Computed values

rhombohedral lanthanum fluorosulfide [#166] was studied in CAM-B3LYP, where its theoretical VBM–CBM gap equals 6.73 eV. Experimentally, LaSF (tetragonal, PbFCl type, P4/nmm) has an optical gap of 3.0 eV (diffuse reflectance).
Within DFT-r2SCAN, trigonal Zn2SrF6 [#162] (-2% uniaxial strain along [1-100]) is found to have a lattice parameter along the a axis of 5.240 Å, a cell length c of 5.256 Å, a theoretical density of 4.355 g/cm3, a nearest-neighbor distance averaged over all atoms of 2.067 Å, a minimum first-shell distance around F of 2.020 Å and a longest F–neighbour distance in the first coordination sphere of 2.036 Å.
trigonal Mo2Ta2S7Se [#156] was studied in r²SCAN+rVV10, where its lowest zone-center optical phonon frequency (negative if imaginary) equals 19.94 cm^-1.
Within DFT-r2SCAN, hexagonal VLuN2 [#194] is found to have a lowest zone-center optical phonon frequency (negative if imaginary) of 79.49 cm^-1.
Within vdW-DF3-opt2, tetragonal Cu2BaSi2N [#139] is found to have an average DOS within approximately ±0.2 eV of the Fermi level of 0.309 states/eV per atom, a G_Hill of 47.63 GPa, an E_Hill of 123.4 GPa, an elastic stiffness coefficient c11 of 157.1 GPa, an elastic stiffness coefficient c12 of 55.15 GPa and an elastic stiffness coefficient c13 of 68.55 GPa.
hexagonal InY2RbS4 [#187] was studied in rSCAN, where its cell volume per atom equals 26.4 A^3/atom.
Within AM05, tetragonal AlZnPt2 [#123] is found to have a cell volume per atom of 14.0 A^3/atom.
hexagonal AlAuNb [#187] was studied in WC, where its cell volume per atom equals 16.6 A^3/atom.
trigonal Sn3As2S6 [#147] was studied in DFT-r2SCAN, where its ΔHf equals -0.28 eV atom⁻¹.
orthorhombic AgPtCa6 [#38] (+2.25% uniaxial strain along [010]) was studied in DFT-r2SCAN, where its cell volume per atom equals 32.5 A^3/atom.
Within DFT-HSE06, tetragonal TiNbSi [#139] is found to have a cell volume per atom of 15.6 A^3/atom.
tetragonal ZnVHf [#129] was studied in WC, where its average DOS within approximately ±0.2 eV of the Fermi level equals 1.121 states/eV per atom.
tetragonal MoLu2O6 [#121] was studied in DFT-PBEsol, where its CBM effective mass equals 2.48 mₑ.
orthorhombic AlLa5 [#65] was studied in DFT-r2SCAN, where its cell volume per atom equals 33.0 A^3/atom.
Within DFT-PBEsol, cubic InPt7 [#225] is found to have a bulk modulus B0 of 258 GPa.
hexagonal SnCuLu [#186] was studied in r²SCAN+SOC, where its average DOS within approximately ±0.2 eV of the Fermi level equals 0.127 states/eV per atom.
Within PET-MAD-S 1.6 (machine-learned potential), hexagonal PdLaSi [#187] is found to have an elastic stiffness coefficient c44 of 30.99 GPa, a Poisson's ratio from the Hill-averaged bulk and shear moduli of 0.353, a vL (polycrystal) of 4.164 km s⁻¹, a transverse acoustic velocity vT in polycrystalline form of 1.985 km s⁻¹ and a ΘD (elastic) of 236.2 K.
trigonal Ca2SrF6 [#162] (+0.8% biaxial strain in the (0001) plane) was studied in PET-OMat-S (machine-learned potential), where its lowest zone-center optical phonon frequency (negative if imaginary) equals 84.62 cm^-1.
Within PBEsol+U, CsNdS2 [P63/mmc] is found to have a maximum site-projected spin moment of 2.968 Bohr magnetons.
L12 TaRh3 [Pm-3m] (+6.75% shear strain between [110] and [001]) was studied in DFT-PBEsol, where its lowest zone-center optical phonon frequency (negative if imaginary) equals 99.78 cm^-1.
cubic boron nitride (-1.5% uniaxial strain along [111]) was studied in DFT-r2SCAN, where its lattice parameter along the a axis equals 3.598 Å, its theoretical density equals 3.539 g/cm3, its nearest-neighbor distance averaged over all atoms equals 1.543 Å, its minimum first-shell distance around N equals 1.543 Å, its longest N–neighbour distance in the first coordination sphere equals 1.563 Å and its mean transverse strain ε_trans equals 0.117 %. In the lab, BN (zinc blende, F-43m) shows a = 3.615 Å (high-pressure form). In the lab, unstrained BN (zincblende, F-43m) shows a density of 3.49 g/cm³ (ceramic, sintered compact).
trigonal Zn3Ir2 [#164] was studied in BEEF-vdW (remark: doubtful), where its average DOS within approximately ±0.2 eV of the Fermi level equals 0.583 states/eV per atom.
Within optB88-vdW, Li2ZnSnSeTe3 [Cm] is found to have a direction-averaged hole mass mh (harmonic mean) of 0.492 mₑ.
monoclinic Ga2Ge2TeS [#10] was studied in rVV10, where its G_Hill equals 15.18 GPa, its E_Hill equals 39.80 GPa, its ω_max(Γ) of the simulation cell equals 283.7 cm^-1, its ΔH_mix relative to GaGeTe (R-3m) and GaGeS (R-3m) equals 0.908 meV/atom and its Poisson's ratio from the Hill-averaged bulk and shear moduli equals 0.311.